Calculations on Hf₃Ti₂In₃ (P6₃/mcm, No. 193) with PET-OMat-S (machine-learned potential) yield a cell volume per atom of 20.9 Å^3/atom.